Calculated properties

* delafossite PdCoO2: PBEsol+DMFT largest lasting magnetic moment of any d shell in the paramagnetic regime 0.058 μB, maximum equal-time d-shell moment 1.031 μB, quasiparticle mass enhancement 1.224
* LuTiNO2 [I2_12_12_1]: PBEsol+DMFT largest lasting magnetic moment of any d shell in the paramagnetic regime 0.035 μB, maximum equal-time d-shell moment 1.252 μB
* Hf2MoN3 [Immm]: PBEsol+DMFT largest lasting magnetic moment of any d shell in the paramagnetic regime 0.222 μB, maximum equal-time d-shell moment 1.618 μB, quasiparticle mass enhancement 1.172
* HfZrMn4 [F-43m], +1% uniaxial strain along [110]: PBEsol+DMFT largest lasting magnetic moment of any d shell in the paramagnetic regime 0.851 μB, maximum equal-time d-shell moment 2.190 μB, quasiparticle mass enhancement 1.846
* LaMn2Ga2 [I4/mmm]: PBEsol+DMFT (remark: not the ground state) largest lasting magnetic moment of any d shell in the paramagnetic regime 3.585 μB, maximum equal-time d-shell moment 3.730 μB
* Y2Co2In [Immm]: PBEsol+DMFT largest lasting magnetic moment of any d shell in the paramagnetic regime 0.321 μB, maximum equal-time d-shell moment 1.486 μB, quasiparticle mass enhancement 1.433
* TiPdSi [P-6m2], on the lattice of ScPdSi: PBEsol+DMFT largest lasting magnetic moment of any d shell in the paramagnetic regime 0.348 μB, maximum equal-time d-shell moment 1.673 μB, quasiparticle mass enhancement 1.303
* Mo2IrSi3 [P4/mmm], +1% biaxial strain in the (110) plane: PBEsol+DMFT largest lasting magnetic moment of any d shell in the paramagnetic regime 0.168 μB, maximum equal-time d-shell moment 1.731 μB, quasiparticle mass enhancement 1.107
* Cr2MoFe [R-3m]: PBEsol+DMFT largest lasting magnetic moment of any d shell in the paramagnetic regime 1.374 μB, maximum equal-time d-shell moment 2.160 μB
* MoSbAs [Cmc21]: PBEsol+DMFT largest lasting magnetic moment of any d shell in the paramagnetic regime 0.098 μB, maximum equal-time d-shell moment 1.747 μB, quasiparticle mass enhancement 1.108
* NaMoIn2F6 [Fm-3m]: PBEsol+DMFT largest lasting magnetic moment of any d shell in the paramagnetic regime 2.858 μB, maximum equal-time d-shell moment 2.954 μB
* PdSe2F [C222_1], +2% uniaxial strain along [100]: PBEsol+DMFT largest lasting magnetic moment of any d shell in the paramagnetic regime 0.147 μB, maximum equal-time d-shell moment 1.005 μB, quasiparticle mass enhancement 1.179
* Al6MoWCo4 [I4/mmm], on the lattice of Ti6MoWCo4: PBEsol+DMFT largest lasting magnetic moment of any d shell in the paramagnetic regime 0.443 μB, maximum equal-time d-shell moment 1.844 μB, quasiparticle mass enhancement 1.525
* Mg4CoPt3Sb4 [P-43m]: PBEsol+DMFT largest lasting magnetic moment of any d shell in the paramagnetic regime 0.267 μB, maximum equal-time d-shell moment 1.369 μB, quasiparticle mass enhancement 1.218
* W2V2CN3 [Pm], on the lattice of Nb2V2CN3: PBEsol+DMFT largest lasting magnetic moment of any d shell in the paramagnetic regime 0.440 μB, maximum equal-time d-shell moment 1.813 μB, quasiparticle mass enhancement 1.344
* Cs2MoOBr5 [I4mm]: PBEsol+DMFT largest lasting magnetic moment of any d shell in the paramagnetic regime 0.936 μB, maximum equal-time d-shell moment 1.761 μB